DFT (r2SCAN) gives F at the Σ11 (113)[1-10] symmetric tilt grain boundary in fcc Au (one solute atom per 0.71 nm²) (remark: not checked against measurements) a free surface segregation energy E_seg (bulk Au substitutional reference, most stable site on either fracture surface, exothermic negative) of -1.19 eV.